Calculated properties

With hybrid DFT (HSE06), we obtain for L12 Fe3Pt (space group Pm-3m, no. 221) (remark: without LO-TO splitting) a top optical phonon of 254 cm-1.